Calculations on KNa2CuBr4 (Cmcm, #63) with HSE06 yield a calculated band gap of 3.92 eV.

Calculations on LiNpICl4 (C2/m, #12) with r²SCAN+U yield a calculated band gap of 1.60 eV.